LiMnPO4 (Cmcm), Fe substituting for Mn, 1 in 4 by DD-RSH-CAM (remark: not the ground state) -> theoretical highest occupied to lowest unoccupied eigenvalue gap 6.736 eV, total magnetization of the cell 19 μB, maximum spin magnetic moment on a single atom 4.494 μB